HSE06 hybrid DFT predicts that Ga on Sb's site in stibnite Sb2S3 (Pnma) (on the 4c site with 5 S neighbours at a mean 2.70 Å) (remark: a further charge may be stable; a charge may not be stable) has a highest thermodynamically stable charge state of 0.00 e.
r2SCAN+rVV10//rev-vdW-DF2 predicts that BH3 adsorbed on Ru(0001) precovered with hexafluoroacetylacetonate at 1.3 per nm² (1.59 nm² cell, hfac: hexafluoroacetylacetonate) (remark: the same calculation in rev-vdW-DF2 missed its lab check on clean surfaces; the clean surface's cell may differ in width) has a weakening of adsorption relative to the clean surface (positive if weaker) of -0.06 eV.
PW6B95-D3(BJ)//ωB97X-D3(BJ) gives gas-phase CH4 activation by IrH(CO)3 through oxidative addition to yield IrH2(CH3)(CO)3 (remark: the same calculation in ωB97M-V missed its lab check on activation energies) an enthalpy barrier at 298 K with respect to the free reactants on the singlet potential energy surface of 108.4 kJ mol⁻¹.
r2SCAN+rVV10 predicts that a surface In atom (bonded to 5 O; 1.5 Å below the adsorbate-free surface's top heavy atom) beside the adsorbed product of the step O-H* + MgCp2 → O-Mg(C5H5)* + CpH on hydroxylated (111) surface of bixbyite-type In2O3 with a bridging OH coverage of 3.4 nm⁻² (at a coverage of 0.56/nm²) (remark: the product may have lower forms) has a smallest bond length d(In–O) of 2.09 Å and a longest In–O bond length of 2.27 Å.